Within DFT (LDA), the (010) surface plane of CuGaZr (space group Pnma, no. 62) (thickness t = 6.2 Å) is found to have a work function of 4.62 eV.
Within hybrid DFT (HSE06), the (110) surface of SrCaAuAl (space group Amm2) (10.9 Å film) is found to have a work function of 3.08 eV.
The (112̄0) surface plane of Cl₆RbW (space group R3̄m, no. 166) (thickness t = 9.5 Å) was studied in DFT-PBEsol, where its work function equals 5.16 eV.
Within r2SCAN+D3(BJ)-ATM, the (101) surface plane of L10 PtV (thickness t = 19.8 Å) is found to have a work function of 5.07 eV.